First-principles data

cubic double perovskite Sr2CrWO6 was studied in DFT-r2SCAN, where its net spin moment equals 0.20 μB per atom.

monoclinic MgF2 (C2/m) was studied in r²SCAN+rVV10, where its formation energy equals -3.82 eV/atom. Measurements on MgF2 (sellaite, P42/mnm) find a formation enthalpy of -1124.2 kJ/mol (298.15 K).